Calculated properties

X2-scandium monosilicate, compare: mixture
functional: RPBE
RPBE equilibrium volume: 12.39 Å3/atom
RPBE enthalpy of formation ΔHf at 0 K: -3.092 eV per atom